First-principles data

Nb2Li16N8O (No. 148), neutral interstitial O (O_i), 27-atom cell; PBE; greatest distance moved by any host atom: 0.602 Å